{"compound": "Hf2TiSe3Te3", "space_group": "P3m1", "method": "r²SCAN+D3(BJ)+SOC", "remark": "doubtful: it includes the strain energy of another functional's geometry", "E_form [eV/atom]": -1.21}